DFT results

formula; space group; system; observed; method; remark; result
InGaAlAs3; P3m1; -; -; PET-OMat-S (machine-learned potential); without LO-TO splitting; highest-frequency Γ mode without LO–TO splitting 345 cm-1
wurtzite InN; -; neutral V(In), 36-atom supercell, In-rich conditions; -; r2SCAN; -; formation energy E_f 6.5 eV
alpha-HAlO₂(010); -; thickness t = 5.7 Å; -; PBEsol; -; ionization potential 7.2 eV
monoclinic Sc₂TiSiO₇; Cm, monoclinic; -; -; rigid-ion Morse (force field); without LO-TO splitting; highest-frequency Γ mode without LO–TO splitting 1002 cm-1
Pb2PF; R-3m; (11-20) surface, 8.3 Å film; -; PBE; -; ionization potential 4.0 eV
Mo2V2S5Se3; P3m1; As substituting for Se (site 2 of 3), 16.7% As; -; PBE+D3(BJ); -; "D(E) averaged from about 0.4 eV below to about 0.4 eV above EF 0.376 states/eV per atom; electron spin polarization in an energy window around EF -14.47 %; M_tot per cell 3.088 μ_B; maximum local spin moment 0.747 μ_B"
trigonal Si₃Ge₂Sn(112̄0); P3m1, trigonal; H-capped slab of thickness 4.1 Å; -; PBE; -; "slab thickness between the outermost non-H nuclei 2.221 Å; minimum interatomic distance excluding H atoms 2.359 Å"
hexagonal Fe₂SnGe; P6̄m2, hexagonal; -; -; RPBE; doubtful: it includes the strain energy of another functional's geometry; enthalpy of formation 0.1 eV atom⁻¹
monoclinic PtPdGeSi(010); P2₁/m, monoclinic; thickness t = 5.4 Å; -; PBE; -; D(E) averaged from about 0.2 eV below to about 0.2 eV above EF 0.466 states/eV per atom
In; -; (001) film, about 9 Å thick, with Au for the outermost In; -; LDA; -; work function φ 5.0 eV
trigonal WSeTe; P3̄m1, trigonal; free-standing 2D crystal, 2L; -; rev-vdW-DF2; -; ionization potential 5.4 eV
BiSbTe3; R3m; sheet, 2 layers; -; LDA; -; electron affinity 4.6 eV
W2Mo2Se3STe4; -; sheet; -; PET-OMat-S (machine-learned potential); -; enthalpy of formation -0.4 eV atom⁻¹
tetragonal CdTeMoO₆; P4̄2₁m, tetragonal; free-standing 2D crystal, 1L; -; rev-vdW-DF2; -; average electron effective mass 1.09 m_e
hexagonal SiSbAsO₇; P6₃, hexagonal; -; -; PBEsol; -; hole conductivity effective mass (directional harmonic mean) 2.516 m_e
CdZn3SeSTe2; Cm; neutral Se-on-Cd antisite, 32-atom cell, from the pure elements; -; PET-OMat-S+D3(BJ) (machine-learned potential); -; formation energy E_f 2.0 eV
tetragonal SnSe₂(110); I4̄2d, tetragonal; thickness t = 8.9 Å; SnSe2 (P-3m1): electron affinity 5.18 eV (n-type); PBE; -; electron affinity 4.9 eV
ferroelectric LiTaO3; R3c; Ti substituting for Ta, 1 in 8; -; PBEsol+U; -; "M_tot per cell 1 μ_B; maximum local spin moment 0.127 μ_B"
face-centered cubic Ru(111); -; thickness t = 8.7 Å; -; revPBE; -; D(E) averaged from about 0.2 eV below to about 0.2 eV above EF 1.620 states/eV per atom
rhombohedral NiPt(112̄0); R3̄m, rhombohedral; thickness t = 9.4 Å; -; LDA; doubtful: it includes the strain energy of another functional's geometry; specific surface energy 2.9 J/m²
rhombohedral Sb₂Se₂Te; R3m, rhombohedral; free-standing 2D crystal, 2L; -; HSE06; -; calculated smallest direct gap 0.594 eV
ScGa3O6; P-3m1; neutral O vacancy (next to 1 Ga and 3 Sc), 30-atom cell; -; PBE; -; "average outward movement of the atoms coordinating the defect site -0.112 Å; largest displacement magnitude among host-lattice atoms 0.839 Å"
tetragonal MgSc; P4/mmm, tetragonal; -; -; PBE; -; D(E) averaged from about 0.4 eV below to about 0.4 eV above EF 1.075 states/eV per atom
tetragonal InAlN₂(110); I4̄2d, tetragonal; thickness t = 5.0 Å; -; PBEsol; -; specific surface energy 2.0 J/m²